First-principles data

Q: What does LC-ωPBE+SOC give for MgPb4Te4Se (space group C2/m)?
A: The volume is 30.9 Å³/atom.

Q: What does r2SCAN+D4 give for HgP2 (space group Pna21) (remark: doubtful: it includes the strain energy of another functional's geometry)?
A: The energy of formation is 0.00 eV/atom.

Q: What does DFT-PBEsol give for Au3BiSe4 (space group C2/m) (remark: without LO-TO splitting)?
A: The top optical phonon is 212 cm-1.

Experiment gives SiO2 (amorphous, fused silica glass) a refractive index of 1.458 (at 589 nm). Experiment gives SiO2 (phase not stated) an electronic permittivity of 2.3 (from n squared).
Q: What does DFT-r2SCAN give for silica (SiO2) (space group C2/m)?
A: The mean electronic relative permittivity is 3.153 and the long-wavelength refractive index (mean over directions) is 1.776.